Simulation summary

compound  system  method  remark  transition level above valence band (+4/+3) [eV]  transition level below conduction band (+4/+3) [eV]  transition level above valence band (+3/+2) [eV]  transition level below conduction band (+3/+2) [eV]  transition level above valence band (+2/0) [eV]  transition level below conduction band (+2/0) [eV]
orthorhombic PbZrO3  Pt interstitial (Pt_i)  DFT-HSE06  a lower state may be missing; spin-orbit coupling matters here, and is left out; less sure for a partly filled d or f shell; the host's gap is unsure; this method missed its lab check  0.73  3.20  1.07  2.85  2.08  1.85